- RbCl2 (space group I4/mmm): MACE-MPA-0 (machine-learned potential) volume 38.3 Å³/atom
- Zn2SiO4 (space group I-42d), Mn substituting for Zn, 1 in 12: r2SCAN meta-GGA theoretical widest gap near the Fermi level 1.915 eV, theoretical gap between filled and empty levels 1.915 eV; vs observed: undoped Zn2SiO4 (willemite, R-3): band gap 5.4 eV
- Ni3AgAl4 (space group P4/mmm): r2SCAN+rVV10 density of states within about 0.4 eV of the Fermi level 0.344 states/eV per atom
- MnFeNi6 (space group P4/mmm), Pd at the Ni position (Pd_Ni) (next to 2 Fe, 2 Mn and 8 Ni), 1 out of 24: DFT (PBEsol) substitution energy 0.21 eV
- Co (space group Fm-3m), (111) surface, 8.0 Å film: PBEsol+SOC net moment 1.67 μB/atom
- Pt2AsN3 (space group P21): PET-OMAD-S (machine-learned potential) bulk modulus 145 GPa
- TaWNb2Si4P4 (space group I4mm): r2SCAN meta-GGA density of states within about 0.4 eV of the Fermi level 0.215 states/eV per atom, energy of mixing from TaNbSi2P2 and WNbSi2P2 in the P4mm structure -7.029 meV/atom
- vanadyl molybdate (space group Cm), (010) facet, film thickness 7.4 Å: HSE06 hybrid DFT (remark: doubtful: it includes the strain energy of another functional's geometry) surface energy 0.65 J/m2